How well do first-principles methods describe ZnSiF6·6H2O (R-3)?

Density: calculated: r2SCAN+rVV10 2.33 g/cm³ | experiment: 2.104 g/cm³ (hexagonal)